Calculated properties

Q: What does HSE06 on r2SCAN geometries give for an O atom (bonded to 1 In, 1 Ga and 2 Zn; 3.00 Å from the defect) at interstitial H (charge +1; as a hydroxyl; nearest metals Zn at 2.3 Å, Zn at 2.3 Å, Zn at 2.6 Å, Zn at 2.6 Å and In at 2.8 Å) in amorphous InGaZnO4 (a-InGaZnO4) (remark: such values missed their lab check; a learned potential made the glass)?
A: The ¹⁷O NMR quadrupolar coupling parameter C_Q is -3.80 MHz.